DFT results

## LiIn5S4Se4 (P-42m), +1% [110] uniaxial strain
r²SCAN results
remark: doubtful
hole eff. mass (directional harmonic avg.): 0.551 m0

## C10H10Br4N2Pt (C2/m)
r2SCAN+D3(BJ) results
remark: doubtful
hole eff. mass (directional harmonic avg.): 3.137 m0